We ran r²SCAN on Na2TmWO4(PO4) (Ibca) and found that its m_e* along a is 2.0 m₀, its electron mass parallel to the b-axis is 7.6 m₀ and its m_e*[001] is 9.1 m₀.